First-principles data

SrPdSb (P$\bar{6}$m2, No. 187)
functional: GGA-PBEsol
bulk modulus B: 60 GPa

Rb$_2$NaRhH$_6$ (P$\bar{3}$m1, No. 164)
functional: BLYP
Voigt–Reuss–Hill shear modulus: 7.32 GPa
VRH-averaged elastic modulus E: 18.11 GPa
elastic stiffness c11: 24.94 GPa
elastic stiffness c12: 7.17 GPa
elastic stiffness c13: -0.59 GPa
elastic stiffness c33: 42.12 GPa

ordered CdS$_{0.5}$Se$_{0.5}$ (R3m, No. 160), -3% biaxial strain in the (0001) plane
functional: PBEsol on HSE06 bands + spin-orbit coupling
mean mobility of electrons over crystal directions at room temperature: 582.8 cm²/(V s)
μ$_n$ (∥ strain plane, avg., 300 K): 564.8 cm²/(V s)
300 K electron mobility, perpendicular to the plane of strain: 618.7 cm²/(V s)
μ$_h$ (300 K, directional average): 66.51 cm²/(V s)
mean μ$_p$ within the strained plane at room temperature: 89.78 cm²/(V s)
hole mobility perpendicular to the strained plane at room temperature: 19.99 cm²/(V s)

LaCo (R-3m)
functional: optB88-vdW
remark: without LO-TO splitting
maximum zone-center phonon frequency (no LO-TO splitting): 239 cm-1